DFT results

## rutile GeO2 (P42/mnm) with Mo/(Mo+Ge) = 4.17% (1.5×10²¹ cm⁻³), periodic dopants in charge state q = 0, undoped lattice parameters from r2SCAN, w/o SOC
TASK on r2SCAN geometries results
remark: not checked against measurements
theoretical centroid of the third-lowest majority-spin gap impurity band relative to E_VBM: 2.84 eV
theoretical bottom of the third-lowest majority-spin impurity band in the gap (above the valence band edge): 2.82 eV
theoretical top of the third-lowest majority-spin impurity band in the gap (above the valence band edge): 2.86 eV
band filling of the third-lowest majority-spin defect band in the gap: 0.0 %
share on Mo of the third-lowest majority-spin impurity band in the gap: 76 %
share on Mo's neighbors of the third-lowest majority-spin impurity band in the gap: 20 %